Computed values

Compound & Space group & System & Theory & Voronoi atomic spin population ρ [electrons] \\
\hline
diamond cubic Si & Fd-3m & Ga on Si's site next to Ga on Si's site, charge -1, spin 1/2, about D3d symmetry, nucleus: Si with 4 Si at 2.36 Å, 6.54 Å from the atom with the most spin, mean of 6 alike & r²SCAN on HSE06 geometries & 0.002 \\